{"compound": "O-site vacancy in 2:1 In:Al amorphous oxide (cation atomic ratio)", "system": "EF = E_CBM, μ = ½E(O₂)", "method": "HSE06 hybrid DFT", "remark": "a learned potential made the glass; not checked against measurements", "standard deviation of the formation energy over sites, charge state +2 [eV]": 0.68}
{"compound": "AlH₃ adspecies on the Al termination of NiAl(100)", "method": "RPBE//rev-vdW-DF2", "remark": "the same calculation in rev-vdW-DF2 missed its lab check on binding energies", "ΔG of adsorption at 200 °C and a pressure of 10 Pa, harmonic adsorbate model [eV]": -1.10, "ΔG of adsorption at 300 °C and a pressure of 10 Pa, harmonic adsorbate model [eV]": -0.84, "ΔG of adsorption at 400 °C and a pressure of 10 Pa, harmonic adsorbate model [eV]": -0.58}
{"compound": "substitutional Ti on the W site in amorphous Ni₅₅W₄₅", "system": "unweighted average over sites", "method": "RPBE on r2SCAN geometries", "remark": "not checked against measurements; a learned potential made the glass; only 1 site gave a value; sites were chosen for an easy hop of the host's atom", "E_bind to an adjacent W vacancy (> 0 for attraction) [eV]": 0.07, "hopping barrier to a neighbouring vacant W site [eV]": 0.34}
{"compound": "Re diffusion along the Σ3 (112)[1-10] symmetric tilt grain boundary in bcc W", "method": "DFT (PBEsol)", "remark": "the same calculation in r2SCAN missed its lab check", "ΔE_seg (reference: most stable solute site in bulk W, negative = segregation favored) [eV]": -0.25}
{"compound": "4H-SiC", "system": "titanium–chlorine defect pair (Ti(Si)–Cl(C)), 4H polytype, charge 0, spin 1/2, on the quasi-cubic site of C and the quasi-cubic site of Si, about Cs symmetry, nucleus: C with 3 Si at 1.83 to 1.84 Å and 1 Ti at 2.03 Å, 2.03 Å from the atom with the most spin, mean of 2 alike", "method": "HSE06 hybrid DFT", "remark": "the ground state is unsure", "carbon-13 contact hyperfine coupling [MHz]": -8.49, "axial component b of the carbon-13 hyperfine tensor (A∥ = a + 2b) [MHz]": 2.35, "atomic spin population (Voronoi partitioning) [electrons]": 0.025, "l = 0 projected spin population in the atom's PAW sphere [electrons]": -0.001, "local p-channel spin population (PAW-sphere projection) [electrons]": 0.003}
{"compound": "amorphous InGaZnO_x (In/Ga/Zn molar ratio 3/2/1)", "system": "O atom (bonded to 2 In and 2 Ga; 2.94 Å from the defect) at an O vacancy (charge 0; the missing O was bonded to 1 In, 1 Ga and 1 Zn; nearest metals Zn at 2.1 Å, In at 2.3 Å, Ga at 2.5 Å, Ga at 2.6 Å and Zn at 3.2 Å)", "method": "r2SCAN meta-GGA", "remark": "such values missed their lab check; a learned potential made the glass", "NQCC C_Q for ¹⁷O [MHz]": 3.87, "ηQ": 0.80}
{"compound": "W-doped Ir(111)/bilayer graphene coincidence interface", "system": "substitution on the most compressed Ir site at one solute atom per 0.83 nm², 13:16 surface-cell supercell, twisted 13.9°, graphene strained by -0.5% and -0.5%", "method": "r2SCAN+rVV10", "remark": "not checked against measurements; an idealized interface, with no sites tried inside the graphene", "solute segregation energy, referenced to a substitutional site in bulk Ir (negative values favour segregation) [eV]": -0.40}
{"compound": "the reaction BF* + H* → HF* + B* on Ir(100)", "method": "harmonic transition-state theory on rev-vdW-DF2", "remark": "this method missed its lab check on barriers", "log10 of the forward reaction rate per site in s⁻¹ at unit coverages and 200 °C": -7.6, "log10 of the forward reaction rate per site in s⁻¹ at unit coverages and 300 °C": -4.0, "log10 of the forward reaction rate per site in s⁻¹ at unit coverages and 400 °C": -1.5, "base-10 logarithm of the per-site reverse rate constant in s⁻¹ at 300 °C and unit coverages": 8.7}
{"compound": "amorphous ZrO₂ on an amorphous SiO₂ substrate", "system": "O atom (bonded to 3 Zr at 2.00 to 2.39 Å; 1.6 Å from the defect's centre; 2.0 Å into the amorphous ZrO2 from the interface) at an O vacancy (charge +1; spin moment 1 μB; 2.8 Å into the amorphous ZrO2 from the interface) in a stack", "method": "PBEsol ΔSCF on HSE06 geometries", "remark": "atoms' shifts narrowly missed their lab check; one small model of the interface; includes a wider rearrangement of the stack; atoms move off their sites", "initial-state contribution to the O 1s core-level shift relative to the mean line position inside defect-free amorphous ZrO₂ [eV]": -0.06, "final-state contribution to the O 1s core-level shift relative to the mean line inside defect-free amorphous ZrO₂ [eV]": -0.10}
{"compound": "Ge(100)-(2×1), with one H on each dimer atom", "system": "band of the rock of CH3 bonded to N (mixed with the rock of CH3 bonded to C; rock of CH2 bonded to C and N; the higher in wavenumber of 2 such; one mode per cell) at the reacting site after the step Ge-H* + Hf(NEtMe)4 → Ge-NEtMe* + HfH(NEtMe)3, 1.3 nm² cell", "method": "r2SCAN+rVV10", "remark": "the product may have lower forms", "harmonic wavenumber [cm-1]": 1220}
{"compound": "otherwise clean (101̄0)-oriented InN surface", "system": "reaction In(CH3)2* + H* → InCH3* + CH4(g) (elimination from an adsorbed fragment; the group's CH3 leaves with the other site's H) at two bonded surface atoms (In-H and N-In(CH3)2), cell cross-section 1.61 nm² parallel to the surface", "method": "HSE06-D3(BJ)//r2SCAN+rVV10", "remark": "not checked against measurements; a lower path may exist; the surface rearranged as it relaxed", "activation barrier from the start of the path [eV]": 1.80, "backward barrier from the adsorbed products [eV]": 1.93}
{"compound": "interstitial-type O defect near the boundary of a SiO₂ layer on Si₃N₄", "system": "d = 1.5 Å from interface 2 into a-Si₃N₄, bonding: 3 Si (q = +2), 2 Si (q = -2)", "method": "TASK", "remark": "one site in one model; shallow levels aren't counted; the defect moves or rebonds away from this site; its depth differs with its charge", "lowest-formation-energy charge state with the Fermi level at the valence band edge of amorphous Si₃N₄ [e]": 0.00, "q(EF = E_CBM), a-Si₃N₄ [e]": -2}